Calculated properties

| crystal | symmetry | theory | result |
|---|---|---|---|
| C₁₄H₁₆N₄O₃ | P1̄, #2 | r²SCAN+rVV10 | m*h (10° off [111]) 10 m₀; m*h (11° off [11̄1]) 25 m₀ |
| Cs₂CuFeBr₆ | I4/mmm, #139 | r²SCAN+U+rVV10 | energy offset ΔE to the next same-spin valence band 0.33 eV |